Computed values

Formula & Symmetry & System & Functional & Remark & Volume [Å³ per atom] \\
\hline
rhombohedral bismuth aluminum iron oxide (Bi2AlFeO6) & R3 & -1.5% uniaxial strain along [0001] & PBEsol & not the ground state & 11.6 \\
tetragonal BrClCsISn & P4/mmm & -2.4% uniaxial strain along [100] & PBE & - & 41.8 \\